- Li2AgTaSe2S2 in Fmm2: r2SCAN0 computed direct band gap 3.784 eV
- Hg3Zn2CdSe3Te3 in Cm, no. 8: HSE06 computed direct band gap 0.436 eV